associated pair of B-on-Ga and Sc-on-Ga defects in wurtzite GaN, located at the 180° domain wall with wall plane (21-30), an IDB* with a kink every 2½ cells, whose step moves those kinks, charge 0, defect at (0.333, 0.667, 0) and (-0.667, -0.333, 0) of the non-polar parent's cell, one defect per 87 Å² of wall / r2SCAN+rVV10 (remark: not checked against measurements) / highest overall climb for the wall to pass the defect (easier direction): 1.468 eV / highest overall climb for the wall to pass the defect (harder direction): 1.468 eV / barrier for the same area of wall without the defect: 1.138 eV